Computed values

compound & system & functional & change in the cell's outward dipole (after the step, with any gaseous product gone, from the surface before the step) [e Å] \\
\hline
α-cristobalite SiO2(101) with 4.9 single silanols per nm² & etch step (*NH)SiF2(CH3) + HF(g) → *NH2 + SiF3(CH3)(g) (HF breaking the last Si-N back bond), 1.63 nm² cell & r²SCAN+rVV10 & -0.09 \\